Computed values

Ba2AuCu (space group No. 160)
functional: HSEsol
elastic constant C13: 8.27 GPa
elastic constant C33: 22.98 GPa
elastic constant C44: 4.56 GPa
Poisson's ratio (Hill average): 0.311
longitudinal speed of sound in a polycrystal: 2.268 km/s
transverse speed of sound in a polycrystal: 1.188 km/s

InP (space group No. 194), at 2 gigapascals
functional: GFN1-xTB (tight binding)
lowest optical phonon at the zone centre (negative if imaginary): 102.4 cm⁻¹